DFT results

## zirconium titanium nitride Zr2TiN3 [P2/m], neutral Zr monovacancy (site 3 of 3), 24-atom cell
r²SCAN results
mean radial shift ⟨Δr⟩ of the defect's first neighbours (negative if inward): 0.073 Å
largest displacement of a host atom: 0.156 Å

## BrMoTe4, neutral Te monovacancy (site 1 of 4) in a sheet, 36-atom cell
PBE results
CBM depth below vacuum: 4.21 eV

## ordered InP0.5As0.5 [I-42d], (110) slab, 4.2 Å film
PBEsol results
E_vac − E_VBM: 5.24 eV

## scandium indium telluride ScIn3Te4 [I-42m]
PBEsol results
remark: doubtful: it includes the strain energy of another functional's geometry
enthalpy of formation: -0.45 eV per atom